[HSE06] NZP-type RbTi₂(PO₄)₃: lattice parameter along the a axis = 8.340 Å, c-axis length = 23.547 Å; vs experimental value: a = 8.35, c = 23.43 Å (rhombohedral)
[rev-vdW-DF2] cubic elemental chromium (Im3̄m, No. 229): lattice parameter along the a axis = 2.840 Å; vs experimental value: a = 2.88 Å (bcc, 298 K)
[HSE06+D3] triclinic Ag₆Mo₁₀O₃₃ (P1̄, No. 2): lattice parameter along the a axis = 7.487 Å, b-axis length = 8.209 Å, c-axis length = 11.249 Å, interaxial angle alpha = 82.63 °, angle between the a and c axes = 77.42 °, interaxial angle gamma = 73.71 °
[HSEsol] V5Si3 (I4/mcm): lattice parameter along the a axis = 9.242 Å, c-axis length = 4.639 Å; vs experimental value: a = 9.431, c = 4.756 Å (tetragonal)